Calculated properties

crystal  symmetry  system  method  remark  ionization energy [eV]
T2-Al<sub>2</sub>MgC<sub>2</sub> (10-11)  P-3m1  5.2 Å thin film  PW91  -  3.62
SnGe<sub>2</sub>Te<sub>3</sub> (010)  Cm  4.3 Å thin film  HSE06@PBE  -  4.86
MoSTe  R3m  atomically thin sheet, 2L  HSEsol  doubtful  3.69
Sb2SeTe2  -  S substituting for Se in a sheet, 1 in 7  DFT-PBEsol  doubtful  5.07